Simulation summary

* CuInW2O8 (P2), uniaxial [001] strain of -2%: GGA-PBEsol longest distance from Cu to its first shell of neighbours 2.392 Å
* Cu6SnSb (Pmm2), +3% uniaxial strain along [001]: GGA-PBE longest distance from Cu to its first shell of neighbours 3.209 Å, mean transverse strain -0.899 %